CaTaN2 in R-3m
functional: PBEsol
DOS within ~0.2 eV of EF: 0.316 states/eV per atom
mean magnitude of the group velocity on the Fermi surface: 6.061 10⁵ m/s
G_Hill: 157.1 GPa
modulus of elasticity (Hill average): 378.8 GPa
elastic constant C11: 437.0 GPa
elastic constant C12: 100.6 GPa